First-principles data

DFT (LDA) gives SrCaSn2O6 [Pmma] (Pmma order with 67% unlike pairs) an electron effective mass m* of 0.38 m_0.